Computed values

ordered Si2.5Ge0.5Sb4 (space group #6) / PET-OMAD-S (machine-learned potential) / lowest zone-center optical phonon frequency (negative if imaginary): -30.24 cm⁻¹